Q: What does r2SCAN+rVV10 give for the reaction O-SnMe3* + H2O → O-SnMe2(OH)* + CH4 (co-reactant's ligand exchange; following O-H* + SnMe4 → O-SnMe3* + CH4; the grafted Sn is bonded to one O of the surface) on hydroxyl-covered β-Ga2O3(010) surface bearing 5.8 terminal and 5.8 bridging OH groups nm⁻² (1.37 nm² cell)?
A: The length of the new Sn-O bond in the product is 2.06 Å.

Q: What does r2SCAN+rVV10 give for the reaction O-Sn(iPr)(NMe2)2* + H2O → O-Sn(iPr)(NMe2)(OH)* + HNMe2 (co-reactant's ligand exchange; following O-H* + Sn(iPr)(NMe2)3 → O-Sn(iPr)(NMe2)2* + HNMe2; the grafted Sn is bonded to one O of the surface) on SiO2(101) (α-cristobalite, 4.9 single silanols/nm²) (1.63 nm² cell)?
A: The length of the new Sn-O bond in the product is 2.03 Å and the length of the new H-O bond in the product is 0.98 Å.